| formula | symmetry | system | theory | remark | result |
|---|---|---|---|---|---|
| La2ScAlO6 | P4/mmm | at 2 GPa | DFT (r2SCAN) | - | change in cell volume -1.037 % |
| zinc-blende tantalum carbide | - | +6.75% shear strain between [001] and [110] | DFT-PBEsol | - | lowest ω_opt(Γ) (< 0 if imaginary) 627.4 cm⁻¹ |
| HfSnPtSe6 | P3m1 | - | DFT (r2SCAN) | doubtful: it includes the strain energy of another functional's geometry | heat of formation -0.8 eV per atom |
| BaPt2 | Fd-3m | - | DFT-PBEsol | - | VRH Poisson's ratio 0.325; aggregate compressional wave velocity VP 3.659 km s⁻¹; transverse elastic wave velocity in the polycrystal 1.861 km s⁻¹; elastic Debye temperature θD 227.0 K |